According to DD-r²SCANH, a molybdenum dopant on a tantalum site (Mo_Ta) in B-Ta2O5 (25% Mo) has a computed E_gap (HOMO-LUMO) of 2.209 eV, a total magnetic moment per cell of 1 μB and a maximum atom-resolved spin moment of 0.847 μB.

According to GGA-PBEsol, the (010) surface plane of orthorhombic InBa2 (space group #62) (8.8 Å film) has a surface energy γ of 0.5 J m⁻².

According to GGA-PBEsol, orthorhombic SrSbO2Cl (space group #63) has a bulk modulus B0 of 54 GPa.

According to DFT-LDA, a neutral antimony antisite on the phosphorus site (Sb_P) in trigonal ordered LaPtSb0.5P0.5 (space group #156) (24-atom cell, from the pure elements) (remark: doubtful: it includes the strain energy of another functional's geometry) has a defect formation enthalpy ΔHf of 0.0 eV.

According to PET-OMAD-S (machine-learned potential), a neutral hydrogen interstitial (H_i) in tetragonal PdRh3Sr2Ge4 (space group #115) (30-atom cell, from the pure elements) has a defect formation enthalpy ΔHf of 0.1 eV.

At the HISS level, Sr4CaO5 (space group I4/m) shows a computed Eg of 5.7 eV.

At the DFT-LDA level, the (110) surface of TiAu2Al (space group P4/mmm) (8.6 Å film) shows a maximum atom-resolved spin moment of 0.800 μB.

According to SevenNet-l3i5+D3(BJ) (machine-learned potential), Si substituting for O in cubic SrTiO3 (space group Pm-3m) (1 in 24) has a substitution energy of 9.8 eV.

According to r2SCAN meta-GGA, a gallium dopant on a silicon site (Ga_Si) (next to 6 Ti and 3 Zr) in trigonal TiZrSi (space group #157) (1 in 9) has a substitution energy of 1.2 eV.

At the GGA-PBEsol level, trigonal Cu5Ni2Co3 (space group #156) shows a D(E) averaged from about 0.4 eV below to about 0.4 eV above EF of 0.750 states/eV per atom, a spin polarisation in the vicinity of the Fermi level of -50.31 % and a maximum atom-resolved spin moment of 1.718 μB.

At the DFT-LDA level, monoclinic CuHf2Ge2 (space group #12) shows a D(E) averaged from about 0.2 eV below to about 0.2 eV above EF of 0.424 states/eV per atom.

At the r²SCAN+SOC level, the (010) surface of NbCuSn (space group Pnma) (7.8 Å film) (remark: doubtful: it includes the strain energy of another functional's geometry) shows a surface energy γ of 1.7 J m⁻².

At the r²SCAN+rVV10 level, a platinum dopant on an iridium site (Pt_Ir) in trigonal Al6Cu2CoIr (space group #156) (1 in 4) shows a D(E) averaged from about 0.4 eV below to about 0.4 eV above EF of 0.244 states/eV per atom.

According to MACE-MPA-0+D3(BJ) (machine-learned potential), monoclinic ordered Mg0.4Zn0.6S (space group #5) has a VRH shear modulus G of 23.00 GPa, a polycrystalline Young's modulus (Hill) of 62.23 GPa, a Voigt-Reuss-Hill Poisson ratio ν_VRH of 0.353, a vL (polycrystal) of 5.565 km/s, a shear sound speed (polycrystalline) of 2.653 km/s and a Debye characteristic temperature from elastic data of 324.2 K.

At the r2SCAN meta-GGA level, hexagonal Al3Ni2PdHf3 (space group #189) shows a D(E) averaged from about 0.2 eV below to about 0.2 eV above EF of 0.355 states/eV per atom.

At the r²SCAN+SOC level, the (101) surface plane of tetragonal AuNb8 (space group #139) (12.7 Å film) shows a D(E) averaged from about 0.2 eV below to about 0.2 eV above EF of 0.962 states/eV per atom.

At the r²SCAN+rVV10 level, Ti5TaCo6 (space group Cmmm) shows a magnetization M of 0.5 μB per atom.

According to WC, cubic Zn4Se5O3 (space group #215) (remark: doubtful: it includes the strain energy of another functional's geometry) has an energy of mixing ΔE_mix (reference states: ZnO2 and ZnSe2, both in space group Fm-3m) of 133.5 meV atom⁻¹.

According to r2SCAN meta-GGA, the (11-20) surface plane of hexagonal IrBa (space group #194) (10.5 Å film) has a mean nearest-neighbour (NN) spacing of 2.774 Å, a separation of the film's two opposite outermost atomic planes of 8.260 Å and a shortest interatomic contact of 2.422 Å.

At the GGA-PBEsol level, a europium dopant on a gallium site (Eu_Ga) in wurtzite GaN (space group #186) (1 in 18) shows a total magnetic moment per cell of 6 μB and a maximum atom-resolved spin moment of 6.028 μB.

According to AM05, a neutral magnesium antisite on the gold site (Mg_Au) in rhombohedral SnAu2Mg4 (space group #166) (28-atom cell, from the pure elements) (remark: doubtful: it includes the strain energy of another functional's geometry) has a defect formation enthalpy ΔHf of 1.5 eV.

According to TPSS, NbMo (space group Pm-3m) has a D(E) averaged from about 0.4 eV below to about 0.4 eV above EF of 0.694 states/eV per atom.

At the WC level, a lead dopant on an aluminum site (Pb_Al) (site 2 of 5) in tetragonal Al7La2Mg (space group #115) (1 in 28) shows a D(E) averaged from about 0.4 eV below to about 0.4 eV above EF of 0.479 states/eV per atom.

At the HSE06+D3(BJ) level, Mg2AlGaS5 (space group C2/m) shows a computed Eg of 2.6 eV.

At the HSE06 hybrid DFT level, a platinum dopant on a zirconium site (Pt_Zr) in K2NiF4-type ZrBa2O4 (1 in 5) shows a computed largest gap near EF of 4.326 eV and a computed E_gap (HOMO-LUMO) of 4.326 eV.

According to HSE06 hybrid DFT, orthorhombic GaBiO3 (space group #26) has a computed smallest direct gap of 3.919 eV.

According to TM, a (010) surface slab of PtIr2 (about 12 Å thick, with Rh for the outermost Ir) has a D(E) averaged from about 0.2 eV below to about 0.2 eV above EF of 1.155 states/eV per atom.

According to r2SCAN meta-GGA, monoclinic Tl2CSe3 (space group #15) has a heat of formation of 0.0 eV per atom.

According to r²SCAN+rVV10, Li4NbFe3O12 (space group P2) (remark: not the ground state) has a maximum atom-resolved spin moment of 2.360 μB.

According to HSE06 hybrid DFT, a neutral sulfur monovacancy (V_S) (next to 4 Cd) in monoclinic ordered Mg0.2Cd0.8S0.4Se0.6 (space group #8) (30-atom cell) has a computed largest gap near EF of 1.956 eV and a computed E_gap (HOMO-LUMO) of 1.956 eV.

At the r²SCAN+SOC level, a copper dopant on a zinc site (Cu_Zn) in orthorhombic Zn2AgMg5 (space group #69) (1 in 8) shows a D(E) averaged from about 0.4 eV below to about 0.4 eV above EF of 0.293 states/eV per atom.

According to r2SCAN meta-GGA, monoclinic Si3Ge4 (space group #12) has a heat of formation of 0.0 eV per atom.